Simulation summary

[r²SCAN with HSE06's shift] amorphous La50Ti50 oxide (remark: a learned potential made the glass): computed optical band gap (Tauc) = 4.60 eV, n(633 nm) = 2.149
[r²SCAN with HSE06's shift] a-Si0.66Zr0.19Mg0.15O1.02N0.55 (remark: a learned potential made the glass): computed optical band gap (Tauc) = 4.11 eV, n(633 nm) = 1.874
[r²SCAN with HSE06's shift] amorphous Ag19Ge13Se44S24 (remark: a learned potential made the glass; this method failed a lab check: Tauc gap, between like materials): computed optical band gap (Tauc) = 1.19 eV
[r²SCAN with HSE06's shift] amorphous Al81Hf19 oxynitride with 11% N (remark: a learned potential made the glass): computed optical band gap (Tauc) = 4.90 eV, n(633 nm) = 1.831
[r²SCAN with HSE06's shift] a-La2O3–SiO2–Nb2O5 (55.1 mol% La2O3, 30.5 mol% SiO2, 14.4 mol% Nb2O5) (remark: a learned potential made the glass): computed optical band gap (Tauc) = 4.84 eV, n(633 nm) = 1.999
[r²SCAN with HSE06's shift] a-Ta2O5–TiO2–SiO2 (37 mol% Ta2O5, 49.3 mol% TiO2, 13.7 mol% SiO2) (remark: a learned potential made the glass): computed optical band gap (Tauc) = 4.27 eV, n(633 nm) = 2.158
[r²SCAN with HSE06's shift] a-HfO2–SiO2–MgO–Al2O3 (63.9 mol% HfO2, 19.6 mol% SiO2, 13.4 mol% MgO, 3.1 mol% Al2O3) (remark: a learned potential made the glass): computed optical band gap (Tauc) = 5.69 eV, n(633 nm) = 1.923
[r²SCAN with HSE06's shift] a-Zr0.77Al0.23O1.3N0.39 (remark: a learned potential made the glass): computed optical band gap (Tauc) = 3.66 eV, n(633 nm) = 2.268
[r²SCAN with HSE06's shift] a-SnO2–In2O3–SiO2 (76.6 mol% SnO2, 14.3 mol% In2O3, 9.1 mol% SiO2) (remark: a learned potential made the glass): computed optical band gap (Tauc) = 2.34 eV, n(633 nm) = 2.038
[r²SCAN with HSE06's shift] a-Si0.65Al0.35O0.77N0.71 (remark: a learned potential made the glass): computed optical band gap (Tauc) = 5.30 eV, n(633 nm) = 1.811
[r²SCAN with HSE06's shift] a-Ge20As19Se37S24 (at.%) (remark: a learned potential made the glass; this method failed a lab check: Tauc gap, between like materials): computed optical band gap (Tauc) = 1.90 eV
[r²SCAN with HSE06's shift] amorphous Hf84Mg16 oxynitride with 21% N (remark: a learned potential made the glass): computed optical band gap (Tauc) = 3.93 eV, n(633 nm) = 2.194
[r²SCAN with HSE06's shift] a-HfO2–Y2O3–TiO2 (80.7 mol% HfO2, 10.5 mol% Y2O3, 8.8 mol% TiO2) (remark: a learned potential made the glass): computed optical band gap (Tauc) = 4.35 eV, n(633 nm) = 2.100
[r²SCAN with HSE06's shift] a-Si0.55Ba0.4Mg0.05O0.74N0.54 (remark: a learned potential made the glass): computed optical band gap (Tauc) = 3.95 eV, n(633 nm) = 1.868
[r²SCAN with HSE06's shift] amorphous Al54Y24Si17B5 oxide (remark: a learned potential made the glass): computed optical band gap (Tauc) = 6.19 eV, n(633 nm) = 1.715
[r²SCAN with HSE06's shift] a-Hf0.4Al0.35Zr0.25O0.78N0.69 (remark: a learned potential made the glass): computed optical band gap (Tauc) = 3.53 eV, n(633 nm) = 2.322